Within r²SCAN, ScY$_{4}$La$_{4}$ in I4/mmm, No. 139 is found to have a nearest-neighbour Y–Y distance of 3.53 Å, a shortest Y–Sc distance of 3.58 Å and a shortest La–Y distance of 3.65 Å.
post-perovskite calcium ruthenium trioxide was studied in HSE06, where its computed band gap equals 1.8 eV. Experiment gives CaRuO3 (Pnma) a band gap of 0 eV (a metal, no gap).
BiYO$_{2}$I$_{2}$ in P4mm, No. 99 was studied in r2SCAN+rVV10, where its E$_{f}$ equals -2.1 eV/atom.
Within r²SCAN, CoTi$_{4}$Si in P4/mcc, No. 124 is found to have a mean Bader atomic volume of titanium of 13.0 Å3, a mean Bader atomic volume of cobalt of 18.3 Å3 and a mean Bader atomic volume of silicon of 20.5 Å3.
CsVS$_{2}$O$_{8}$ in R-3, No. 148 was studied in HSE06, where its max. abs. magnetic moment per V atom (within atomic spheres) equals 1.58 μB.
KTc(PO4)2 in R-3 was studied in HSE06, where its computed direct band gap equals 1.69 eV.
NpCaLi$_{2}$Se$_{4}$ in P2/m, No. 10 was studied in r²SCAN, where its E$_{f}$ equals -1.7 eV/atom.
Within r²SCAN, K2Te2O5 in P21/c is found to have an elastic constant C$_{44}$ of 22.2 GPa, an elastic constant C$_{55}$ of 14.3 GPa, an elastic constant C$_{66}$ of 12.8 GPa, an elastic constant C$_{15}$ of 1.4 GPa, an elastic constant C$_{25}$ of 0.6 GPa and an elastic constant C$_{35}$ of 1.9 GPa.
Within r²SCAN, ScY in Pmma, No. 51 is found to have a volume magnetization μ$_{0M}$ of 0.28 T and a degree of spin polarisation at the Fermi energy of -5 %.
Within r²SCAN, Mg$_{2}$CuSe$_{3}$ in P6$_{3}$/mcm, No. 193 is found to have an imaginary part of the interband dielectric function at 3 eV of 0.67 and an imaginary part of the interband dielectric function at 5 eV of 6.8.
ScLiSe$_{2}$ in R-3m, No. 166 was studied in r²SCAN, where its energy separation ΔE to the next valence band equals 0.00 eV.
ordered Rb0.5K0.5SrBi in P4mm, No. 99 was studied in r2SCAN shifted to the HSE06 gap + SOC, where its index of refraction at 589 nm for light polarized perpendicular to the c-axis equals 3.32 and its refractive index for 589 nm light polarised parallel to the c-axis equals 3.14.
Within r2SCAN+rVV10, SbCl3 in Pnma is found to have a G of 7.2 GPa, a tensile modulus of 17.8 GPa, a ν of 0.23, a density ρ of 3.35 g/cm³, a bulk modulus B of 10.9 GPa and an A^U of 1.4. In experiments on SbCl3 (Pnma), the density is 3.14 g/cm³ (from unit cell).
Within r²SCAN, Sn$_{7}$Pd$_{4}$La$_{3}$ in C2/m, No. 12 is found to have a shortest Pd–Sn distance of 2.65 Å, a shortest La–Pd distance of 3.25 Å and a shortest La–Sn distance of 3.30 Å.
PtNbTa$_{3}$ in P2$_{1}$/m, No. 11 was studied in r²SCAN, where its electronic density of states at the Fermi level N(E$_{F}$) equals 0.63 per eV per atom.
Within r²SCAN, RhCa$_{3}$Ba in Pmma, No. 51 is found to have a computed band gap of 0.0 eV.
Within r2SCAN+rVV10, TlKRb$_{2}$I$_{4}$ in P2/m, No. 10 is found to have a mean Bader atomic volume of rubidium of 30.4 Å3, a mean Bader atomic volume of potassium of 23.1 Å3, a mean Bader atomic volume of thallium of 34.7 Å3 and a mean Bader atomic volume of iodine of 60.7 Å3.
ThHTeI in R3m, No. 160 was studied in r2SCAN+rVV10, where its number of 6d electrons per thorium atom in filled states equals 2.5, its number of 5f electrons per thorium atom in filled states equals 0.6, its normalized first moment of the occupied Th 5f projected density of states about the VBM equals -1.35 eV, its number of 1s electrons per hydrogen atom in filled states equals 1.1, its normalized first moment of the occupied H 1s projected density of states about the VBM equals -3.40 eV and its number of 5s electrons per tellurium atom in filled states equals 1.7.
Within r²SCAN, Ni$_{12}$TaHf$_{3}$ in P4/mmm, No. 123 is found to have an imaginary part of the interband dielectric function at 3 eV of 27 and an imaginary part of the interband dielectric function at 5 eV of 8.3.
SnRuU in P-62m, No. 189 was studied in r²SCAN, where its zz component of the Sn electric-field-gradient tensor in its principal axis system equals -8.86 ×10²¹ V/m² and its asymmetry parameter η of the Sn EFG tensor equals 0.12.
Within r²SCAN, Zn$_{7}$Cu$_{2}$Zr$_{3}$ in R-3m, No. 166 is found to have an electronic density of states at the Fermi level N(E$_{F}$) of 0.45 per eV per atom.
AgPd$_{2}$Ni in P4/mmm, No. 123 was studied in r²SCAN, where its maximum local spin magnetic moment μ$_{spin}$ within a sphere equals 1.08 μB.
BeCs$_{2}$Te$_{2}$ in Ibam, No. 72 was studied in r2SCAN+rVV10, where its m*$_{DOS}$ (electrons) equals 1.5 mₑ, its conduction band effective density of states N$_{c}$ at 300 K equals 4.6e+19 cm⁻³, its splitting between the lowest and second-lowest conduction bands equals 0.04 eV, its effective mass of a hole (m*$_{h}$) equals 1.4 mₑ, its valence band DOS mass equals 1.6 mₑ and its effective density of states in the valence band at 300 K equals 5.1e+19 cm⁻³.
Within r²SCAN, wurtzite-stannite HgCu$_{2}$GeS$_{4}$ in Pmn2$_{1}$, No. 31 is found to have a Ge quadrupolar coupling constant C$_{Q}$ (absolute value) of 2.66 MHz and a highest zero-field quadrupole resonance frequency of the Ge nuclei of 0.443 MHz.